According to HSE, the Ca₈SrSb₆(0001) surface (#148) (terminated by 3 Ca over 3 Sb, from the bulk band edges) has an electron affinity of 1.58 eV.
According to r²SCAN, the Sc₅Cu₅O₁₃(211) surface (#1) (terminated by O over 3 O, from the bulk band edges) has an electron affinity of 4.71 eV.
At the HSE level, the MnFeO₄B(110) surface (#62) (terminated by half a plane of O over O, from the bulk band edges) shows an electron affinity of 3.66 eV.
According to HSE, the BeZnSe₂(001) surface (#115) (terminated by half a plane of Zn over Se, from the bulk band edges) has an electron affinity of 2.16 eV.
According to HSE, the Mg₂SmH₇(101) surface (#92) (terminated by 3 H over H, from the bulk band edges) (remark: 4f levels left out) has an electron affinity of 2.65 eV.
At the HSE level, the WCuBa₂O₆(101) surface (#139) (terminated by half a plane of Cu over BaO₂, from the bulk band edges) shows an electron affinity of 1.91 eV.
According to HSE, the CH₃NH₃AsO₂·H₂O(100) surface (#4) (terminated by half a plane of H over half a plane of H, C (out of CN), N (out of CN), half a plane of H, half a plane of H and O, from the bulk band edges) has an electron affinity of -0.56 eV.
At the HSE level, the (11-1) surface of Li4Ca2MgSi2N6 (C2/m) (ending in Li over LiCaN, from the bulk band edges) shows an electron affinity of -0.32 eV.
At the HSE level, the strontium peroxide(105) surface (#139) (terminated by half a plane of SrO₂ over SrO₂, from the bulk band edges) shows an electron affinity of 0.43 eV.
At the HSE level, the hexagonal elpasolite AlNaCs₂F₆(0001) surface (#166) (terminated by half a plane of Na over CsF₃, from the bulk band edges) shows an electron affinity of -2.47 eV.
According to HSE, the (110) surface of Mn2GeS4 (Pnma) (ending in half a plane of Mn over 2 S, GeS2, Mn, half a plane of Mn and Mn, from the bulk band edges) has an electron affinity of 2.42 eV.
According to r²SCAN, the PdF2-type magnesium fluoride(110) surface (terminated by F over Mg₂F₂, from the bulk band edges) has an electron affinity of 1.10 eV.
At the r²SCAN level, the half-Heusler BiNiY(100) surface (#216) (terminated by YBi over Ni, from the bulk band edges) shows an electron affinity of 3.02 eV.
At the r2SCAN+rVV10 level, the calcium hydride iodide(001) surface (#129) (terminated by I over Ca, from the bulk band edges) shows an electron affinity of 2.82 eV.
According to r2SCAN+U, the WY₃O₇(110) surface (#20) (terminated by half a plane of O over 3 O, from the bulk band edges) has an electron affinity of 3.31 eV.
At the HSE level, the MgMnC₂O₆(101̄4) surface (#148) (terminated by O over O and MgMnC₂O₂, from the bulk band edges) shows an electron affinity of 1.58 eV.
At the r²SCAN level, the monoclinic potassium erbium tungstate(001) surface (terminated by O over O, O and O, from the bulk band edges) (remark: 4f levels left out) shows an electron affinity of 3.78 eV.
According to r²SCAN, the ZnLa₆Ge₂S₁₄(101̄0) surface (#143) (terminated by half a plane of Zn over S, from the bulk band edges) has an electron affinity of 3.08 eV.
At the r²SCAN level, the BiLa₃O₆(213̄4) surface (#148) (terminated by LaO₂ over La, from the bulk band edges) shows an electron affinity of 0.59 eV.
According to HSE, the (11-22) surface of BaInGaF6 (P3m1) (ending in F over half a plane of F and GaF, from the bulk band edges) has an electron affinity of 1.02 eV.
According to HSE, the (001) surface of Zn2Si2SbAs3 (C2) (ending in half a plane of Sb over Zn, from the bulk band edges) has an electron affinity of 3.45 eV.
At the r²SCAN level, the (10-10) surface of Al6(BO3)5F3 (P63/m) (ending in half a plane of F over 2 O, from the bulk band edges) shows an electron affinity of 1.89 eV.
At the HSE level, the Ti₂PbO₅(011) surface (#59) (terminated by O over Pb, from the bulk band edges) shows an electron affinity of 2.62 eV.
According to HSE, the half-Heusler RhThSb(111) surface (terminated by Sb over Rh, from the bulk band edges) has an electron affinity of 4.20 eV.